Calculated properties

* trigonal SrTeWO6 (P3, No. 143): PBEsol volume 15.0 A^3/atom
* tetragonal Co3Pt5 (P4/mmm, No. 123): MACE-MPA-0 (machine-learned potential) formation energy from the elements -0.10 eV per atom
* rhombohedral TiNb3C3 (R3m, No. 160): r2SCAN lattice parameter a 3.115 angstrom, lattice parameter c 30.68 angstrom, D_calc 7.005 g/cm³, average nearest-neighbour interatomic distance 2.175 angstrom
* wolframite-type MnMoO4, (001) biaxial strain, ε = -2.25%: MS-PBEl net magnetization 0.83 μB/atom
* tetragonal PuOs2Sn2 (I4/mmm, No. 139): HSE06 (remark: doubtful: it relaxed to a cell whose proportions differ from the given one's by over 8%) net magnetization 1.08 μB/atom
* tetragonal ZrPtO4 (I41md, No. 109): r2SCAN harmonic average of the effective mass of holes over crystal directions 1.589 mₑ
* monoclinic AgBi2S3F (P21/m, No. 11): PBEsol+D3 formation energy from the elements -0.86 eV per atom
* rhombohedral ScOF (R-3m, No. 166): PBEsol C33 174.7 GPa, C44 104.5 GPa, Poisson's ratio (Voigt–Reuss–Hill average) 0.318, isotropic aggregate V_P 7.665 km/s, isotropic aggregate V_S 3.964 km/s, θ_D^el 599.4 K
* Co5AgAl6 (Cmmm): r2SCAN theoretical energy band gap 0.00 eV
* cubic CdSnBi2 (Fm-3m, No. 225), 3 GPa: LDA (VWN) near-Fermi-level density of states (DOS, window half-width ≈ 0.2 eV) 0.574 states/eV per atom, ⟨v_F⟩ 8.659 10⁵ m/s
* rhombohedral BaMgC2N4 (R-3m, No. 166): DD-r2SCANH theoretical energy band gap 4.62 eV
* orthorhombic TiIr2 (Cmmm, No. 65): PBEsol+DMFT largest long-lived d-shell local moment in the paramagnetic state 0.014 μ_B, largest instantaneous d-shell magnetic moment 1.564 μ_B, effective mass enhancement 1.033
* rhombohedral P (R-3m, No. 166), uniaxial ε_[0001] = +2.4%, ε_⊥ = 0: HSE06+D3 average nearest-neighbour interatomic distance 2.177 angstrom, shortest bond length from P to its first coordination sphere 2.177 angstrom, largest P–ligand distance in the first coordination shell 2.178 angstrom
* Ru5RhPt2 (P3m1): TM (remark: doubtful: it includes the strain energy of another functional's geometry) formation energy from the elements 0.01 eV per atom
* Sc3O (P63/mcm): HSE12s+SOC theoretical energy band gap 0.00 eV
* orthorhombic TiCoPtAl (Pmma, No. 51): r2SCAN-L near-Fermi-level density of states (DOS, window half-width ≈ 0.2 eV) 0.660 states/eV per atom
* orthorhombic SrInGaO4 (Imma, No. 74): N12 (remark: doubtful: it includes the strain energy of another functional's geometry) formation energy from the elements -1.97 eV per atom
* trigonal PbCd2Se2Te (P3m1, No. 156): r2SCAN (remark: doubtful: the gap is so narrow that the bands may be crossed or inverted) theoretical energy band gap 0.09 eV
* trigonal TeP2O6F2 (P-3, No. 147), (0001) biaxial strain, ε = +1%: HSE06+D3 strain perpendicular to the (0001) plane -1.251 %
* rhombohedral YIn5AlN7 (R3m, No. 160): PBEsol m_e* 0.12 mₑ
* hexagonal Sc3CoGa3Ge2 (P-62m, No. 189): PBEsol+SOC near-Fermi-level density of states (DOS, window half-width ≈ 0.2 eV) 0.320 states/eV per atom
* tetragonal Ti3Co4Al (P4/mmm, No. 123): MS0 net magnetization 0.37 μB/atom
* rhombohedral Mg4Au3In (R-3m, No. 166): LDA (remark: doubtful: it includes the strain energy of another functional's geometry) formation energy from the elements -0.52 eV per atom
* orthorhombic PbSiC2 (Pmm2, No. 25): r2SCAN+rVV10 lattice parameter a 2.671 angstrom, lattice parameter b 3.138 angstrom, lattice parameter c 7.478 angstrom, D_calc 6.870 g/cm³, average nearest-neighbour interatomic distance 1.890 angstrom
* trigonal SnGeSi10 (P3m1, No. 156): MS0 m_e* 0.28 mₑ
* trigonal Cd6Rh2Pt (P-3m1, No. 164): PBEsol volume 17.4 A^3/atom
* rhombohedral Pb3SnSeTe3 (R3m, No. 160): MACE-MPA-0 (machine-learned potential) compression modulus 36 GPa
* orthorhombic Pd5ZnAl2 (Cmmm, No. 65): HSE06 near-Fermi-level density of states (DOS, window half-width ≈ 0.2 eV) 0.152 states/eV per atom
* Ga5Al3Te3Se5 (P3m1), +3.6% shear strain between [11-20] and [1-100]: rev-vdW-DF2 elastic strain energy 3.342 meV per atom, τ 1.085 GPa
* rhombohedral GdInSe2 (R-3m, No. 166): r2SCAN m_e* 0.61 mₑ
* triclinic Al3AuO6 (P-1, No. 2), 2 GPa: PBEsol volume 10.0 A^3/atom
* MgIn2P2 (P63/mmc): PET-OMAD-S (machine-learned potential) lowest zone-center optical phonon frequency (negative if imaginary) 33.77 cm⁻¹